Calculated properties

## β-silicon nitride, starting from the P63 structure
revPBE+D3(BJ) results
relative energy vs. the P63/m polymorph: 0.00 meV per atom